When the reaction Hf(NMe2)4 → HfC8H24N4(H)* (in which the surface's O-H bond parts, with what it took from the surface in brackets; Hf(NMe2)4 = tetrakis(dimethylamido)hafnium) at a full inhibitor layer of phenylphosphonic acid (bound by PhPO3H2 + OH* → PC6H5O3* + H* + H2O; 3.3 per nm²) on OH-terminated amorphous HfO₂ (6.7 OH nm⁻²) (1.19 nm² of surface per supercell) is calculated with r²SCAN+rVV10 (remark: one patch of a glass that a learned potential made), the N–H distance between the reacting atoms in the transition state is 1.35 Å and the O–H distance between the reacting atoms in the transition state is 1.22 Å. We ran transition-state theory on optB88-vdW//r²SCAN+rVV10 on the reaction [C6H5N]H* + Mn(iPr-amd)2 → [C6H5N]Mn(iPr-amd)* + HiPr-amd (Mn(iPr-amd)2 = bis(N,N'-diisopropylacetamidinato)manganese) at a full inhibitor layer of aniline (bound by aniline → C6H6N* + ½ H2; 4.5 per nm²), less one molecule per cell, on bare TiN(100) surface (supercell area 1.78 nm², p_gas = 10 Pa) (remark: not checked against measurements; a higher saddle may lie on the way; an unconfirmed saddle; with estimated vibrations) and found that its Arrhenius activation energy E_a with the adsorbed state as initial state, T = 250 °C is 2.88 eV, its decadic logarithm of the rate coefficient in s⁻¹ for reaction out of the adsorbed state at 250 °C is -15.7, its log k_b (base 10, backward reaction, s⁻¹) at 250 °C is 10.7 and its log10 of the probability of reaction per gas-surface collision at 250 °C is -26.1.